crystal; system; method; remark; result
short-circuited Mo(110)/Hf0.5Zr0.5O2(001)/Mo(110) capacitor with a polar Pca2_1 film; 8 cation planes thick, ordered alloy, bcc Mo strained to fit the film, abrupt single-domain model, polarization counted from cubic fluorite, polarized from bottom to top, with one O vacancy in the outermost layer at the bottom interface, one per 79 Å², neutral cell, planes counted from the interface that the polarization points away from; r2SCAN+rVV10; not checked against measurements; "layer-averaged cation Bader charge (cation layer 1) 2.39 e; layer-averaged cation Bader charge (cation layer 2) 2.67 e; layer-averaged cation Bader charge (cation layer 3) 2.67 e; layer-averaged cation Bader charge (cation layer 4) 2.67 e; layer-averaged cation Bader charge (cation layer 5) 2.67 e; layer-averaged cation Bader charge (cation layer 6) 2.67 e"
short-circuited Ru(0001)/Hf0.5Zr0.5O2(111)/Ru(0001) capacitor with a polar Pca2_1 film; 6 cation planes thick, ordered alloy, hcp Ru strained to fit the film, abrupt single-domain model, polarization counted from cubic fluorite, polarized from bottom to top, with one O vacancy just under cation plane 6 from the bottom (by its place in the cubic fluorite), on a site that is threefold in the bulk, one per 45 Å², neutral cell, planes counted from the interface that the polarization points away from; r2SCAN+rVV10; not checked against measurements; "layer-averaged cation Bader charge (cation layer 1) 2.56 e; layer-averaged cation Bader charge (cation layer 2) 2.67 e; layer-averaged cation Bader charge (cation layer 3) 2.67 e; layer-averaged cation Bader charge (cation layer 4) 2.67 e; layer-averaged cation Bader charge (cation layer 5) 2.65 e; layer-averaged cation Bader charge (cation layer 6) 2.40 e"
(0001) slab of AlN in the wurtzite structure between the IrO2 faces of shorted SrIrO3(001) electrodes; 8 cation planes thick, cubic perovskite SrIrO3 strained to fit the film, single domain, planes counted from the interface that the polarization points away from; r2SCAN+rVV10; "not checked against measurements; an electrode reconstructed; an interface reacted"; "layer-averaged cation Bader charge (cation layer 1) 2.42 e; layer-averaged cation Bader charge (cation layer 2) 2.39 e; layer-averaged cation Bader charge (cation layer 3) 2.39 e; layer-averaged cation Bader charge (cation layer 4) 2.40 e; layer-averaged cation Bader charge (cation layer 5) 2.40 e; layer-averaged cation Bader charge (cation layer 6) 2.39 e"
WZ Al0.86Sc0.14N(0001) between (0001)-oriented ruthenium plates with no voltage across them; 8 cation planes thick, ordered alloy with zigzag chains of the rarer cation, hcp Ru strained to fit the film, abrupt single-domain model, planes counted from the interface that the polarization points away from; r2SCAN+rVV10; not checked against measurements; "layer-averaged cation Bader charge (cation layer 1) 2.31 e; layer-averaged cation Bader charge (cation layer 2) 2.32 e; layer-averaged cation Bader charge (cation layer 3) 2.32 e; layer-averaged cation Bader charge (cation layer 4) 2.32 e; layer-averaged cation Bader charge (cation layer 5) 2.32 e; layer-averaged cation Bader charge (cation layer 6) 2.32 e"
short-circuited capacitor of tetragonal P4mm PbTiO3(001) with Rh-terminated RhAl(001) electrodes; 16 cation planes thick, ending in TiO2 below and PbO above, CsCl-type RhAl strained to fit the film, abrupt single-domain model, polarized toward the top interface, planes counted from the interface that the polarization points away from; r2SCAN+rVV10; "not checked against measurements; the electrode is strained by up to 7.8%"; "layer-averaged cation Bader charge (cation layer 1) 2.22 e; layer-averaged cation Bader charge (cation layer 2) 1.43 e; layer-averaged cation Bader charge (cation layer 3) 2.29 e; layer-averaged cation Bader charge (cation layer 4) 1.43 e; layer-averaged cation Bader charge (cation layer 5) 2.29 e; layer-averaged cation Bader charge (cation layer 6) 1.43 e"
tetragonal-phase (P4mm) PbTiO3(001) with RuO2-terminated SrRuO3(001) top and bottom contacts shorted together; 21 cation planes thick, ending in PbO, cubic perovskite SrRuO3 strained to fit the film, abrupt single-domain model, planes counted from the interface that the polarization points away from; r2SCAN+rVV10; not checked against measurements; "layer-averaged cation Bader charge (cation layer 1) 1.46 e; layer-averaged cation Bader charge (cation layer 2) 2.30 e; layer-averaged cation Bader charge (cation layer 3) 1.43 e; layer-averaged cation Bader charge (cation layer 4) 2.30 e; layer-averaged cation Bader charge (cation layer 5) 1.43 e; layer-averaged cation Bader charge (cation layer 6) 2.30 e"
shorted metal-insulator-metal capacitor with RhAl(110) electrodes and a wurtzite AlN(0001) dielectric; 8 cation planes thick, CsCl-type RhAl strained to fit the film, abrupt single-domain model, planes counted from the interface that the polarization points away from; r2SCAN+rVV10; "not checked against measurements; the electrode is strained by up to 6.4%"; "layer-averaged cation Bader charge (cation layer 1) 2.39 e; layer-averaged cation Bader charge (cation layer 2) 2.40 e; layer-averaged cation Bader charge (cation layer 3) 2.40 e; layer-averaged cation Bader charge (cation layer 4) 2.40 e; layer-averaged cation Bader charge (cation layer 5) 2.40 e; layer-averaged cation Bader charge (cation layer 6) 2.40 e"
a shorted capacitor of wurtzite Al0.67Sc0.33N (0001) between Pt(111) electrodes; 8 cation planes thick, ordered alloy with zigzag chains of the rarer cation, fcc Pt strained to fit the film, abrupt single-domain model, with Si in place of all the outermost cations at its top interface, polarized toward the top interface, planes counted from the interface that the polarization points away from; r2SCAN+rVV10; "not checked against measurements; an electrode reconstructed"; "layer-averaged cation Bader charge (cation layer 1) 2.23 e; layer-averaged cation Bader charge (cation layer 2) 2.23 e; layer-averaged cation Bader charge (cation layer 3) 2.23 e; layer-averaged cation Bader charge (cation layer 4) 2.23 e; layer-averaged cation Bader charge (cation layer 5) 2.22 e; layer-averaged cation Bader charge (cation layer 6) 2.23 e"
a shorted capacitor of wurtzite Al0.67Sc0.33N (0001) between W(110) electrodes; 8 cation planes thick, ordered alloy with zigzag chains of the rarer cation, bcc W strained to fit the film, abrupt single-domain model, planes counted from the interface that the polarization points away from; r2SCAN+rVV10; not checked against measurements; "layer-averaged cation Bader charge (cation layer 1) 2.18 e; layer-averaged cation Bader charge (cation layer 2) 2.22 e; layer-averaged cation Bader charge (cation layer 3) 2.22 e; layer-averaged cation Bader charge (cation layer 4) 2.22 e; layer-averaged cation Bader charge (cation layer 5) 2.22 e; layer-averaged cation Bader charge (cation layer 6) 2.22 e"
short-circuited metal-insulator-metal stack (metal: Rh(110), insulator: wurtzite Al0.67Sc0.33N(0001)); 8 cation planes thick, ordered alloy with zigzag chains of the rarer cation, fcc Rh strained to fit the film, abrupt single-domain model, planes counted from the interface that the polarization points away from; r2SCAN+rVV10; "not checked against measurements; the electrode is strained by up to 5.0%"; "layer-averaged cation Bader charge (cation layer 1) 2.21 e; layer-averaged cation Bader charge (cation layer 2) 2.23 e; layer-averaged cation Bader charge (cation layer 3) 2.23 e; layer-averaged cation Bader charge (cation layer 4) 2.23 e; layer-averaged cation Bader charge (cation layer 5) 2.23 e; layer-averaged cation Bader charge (cation layer 6) 2.23 e"
metal-ferroelectric-metal stack of (001)-oriented P4mm PbTiO3 and Pt(001) electrodes at zero bias; 17 cation planes thick, ending in PbO, fcc Pt strained to fit the film, abrupt single-domain model, with Sr in place of all the outermost cations at its top interface, polarized toward the top interface, planes counted from the interface that the polarization points away from; r2SCAN+rVV10; not checked against measurements; "layer-averaged cation Bader charge (cation layer 1) 1.40 e; layer-averaged cation Bader charge (cation layer 2) 2.30 e; layer-averaged cation Bader charge (cation layer 3) 1.44 e; layer-averaged cation Bader charge (cation layer 4) 2.31 e; layer-averaged cation Bader charge (cation layer 5) 1.44 e; layer-averaged cation Bader charge (cation layer 6) 2.31 e"
shorted FeCAP made of (001)-oriented Pca21 Hf0.5Zr0.5O2 and (111)-oriented, titanium-terminated TiN electrodes; 4 cation planes thick, ordered alloy, rock-salt TiN strained to fit the film, abrupt single-domain model, polarization counted from cubic fluorite, polarity named as it started, planes counted from the interface that the polarization points away from; r2SCAN+rVV10; "not checked against measurements; the film didn't stay uniform, so its phase and any polarization are only the starting ones"; "layer-averaged cation Bader charge (cation layer 1) 2.17 e; layer-averaged cation Bader charge (cation layer 2) 2.64 e; layer-averaged cation Bader charge (cation layer 3) 2.55 e; layer-averaged cation Bader charge (cation layer 4) 2.00 e"